## AgGaP2Se5S (P1)
evGW0@r²SCAN results
calculated bandgap energy: 1.8 eV